crystal; symmetry; method; result
orthorhombic BaMgGa3; F222; WC; mean density of states in a window of roughly ±0.4 eV centred on E_F 0.362 states/eV per atom
hexagonal MgCd3B8; P6/mmm; GGA-PBEsol; "mean density of states in a window of roughly ±0.4 eV centred on E_F 0.220 states/eV per atom; mixing energy relative to MgB2 and CdB2 in the P6/mmm structure 5.924 meV/atom"